Calculated properties

[DFT-r2SCAN] ZnSnMg2O4 (I4mm, #107): me* = 0.35 mₑ